Computed values

- Ge4SnSiN8 [R3m], +1% biaxial strain parallel to (0001), zero out-of-plane strain: r²SCAN hole effective mass m_h* harmonically averaged over directions 0.748 m₀, strain energy 3.966 meV/atom, mean in-plane stress σ_∥ (positive = tensile) 6.106 GPa
- platinum disulfide, 2D sheet, both in-plane lattice constants changed by +2%: GFN1-xTB (tight binding) hole effective mass m_h* harmonically averaged over directions 1.623 m₀, strain energy 7.334 meV/atom, average in-plane stress (tensile positive) 1.507 N/m